Computed values

Formula, Symmetry, Case, Method, Calculated widest band gap in the vicinity of the Fermi level [eV], Calculated gap between the highest occupied and lowest unoccupied levels [eV]
MgSnZn2O4, Cm, "neutral Zn vacancy (site 2 of 2), 32-atom cell", HISS, 3.152, 3.152